First-principles data

When the Gd-Li-In compound Gd2Li2In (space group No. 127) is calculated with HSE06, the calculated band gap is 0.0 eV.
We ran GAM on CsCl-type InPd ((110) biaxial strain, ε = +2.4%) and found that its reflectance at 589 nm is 51.58 %, its refractive index at 589 nm is 2.049, its extinction coefficient at 589 nm is 2.762, its refractive index at 193 nm is 1.158 and its extinction coefficient at 193 nm is 2.041.
We ran r²SCAN on CuGe2O5 (space group P-1) and found that its magnetic moment is 0.1 μB per atom.
When the iridium rhodium aluminum germanide Ir2Rh4Al3Ge3 (space group No. 47) is calculated with HSE06, the density of states within about 0.4 eV of the Fermi level is 0.227 states/eV per atom.